## tetragonal CaAgZnSn2 (I-4m2)
r2SCAN meta-GGA results
Sn 5p orbital occupancy per atom: 3.6
DOS-weighted average of E − E_F over occupied Sn 5p states: -2.89 eV

## monoclinic RbZnPO4 (P2_1)
r2SCAN meta-GGA results
hole effective mass along the b axis: 1.6 mₑ
m_h at 2° to the (100) plane normal: 49 mₑ